First-principles data

- aluminum antimonide: PBE+D3(BJ) direction-averaged hole mass m_h (harmonic mean) 0.179 m_e; vs experimental value: hole mass 0.4 m_e (zincblende, 300 K)
- cesium scandium chloride Cs3ScCl6 in #225: PBEsol (remark: doubtful) direction-averaged hole mass m_h (harmonic mean) 3.405 m_e
- PbGeO2 in #99: LDA direction-averaged hole mass m_h (harmonic mean) 1.295 m_e, Voigt–Reuss–Hill shear modulus 28.45 GPa, Hill Young's modulus E_H 72.68 GPa, elastic stiffness constant C11 110.6 GPa, elastic stiffness constant C12 100.5 GPa
- tungsten dinitride in #227, uniaxial strain ε = +3% along [001]: PBEsol (remark: doubtful) direction-averaged hole mass m_h (harmonic mean) 0.203 m_e